Simulation summary

Task: estimate the GGA-PBEsol result for orthorhombic ZrMnCu₂O₄ in Amm2.
Answer: magnetic moment 0.00 Bohr magnetons per atom

Task: estimate the GGA-PBEsol result for Ce2O2Se in P-3m1.
Answer: magnetic moment 0.40 Bohr magnetons per atom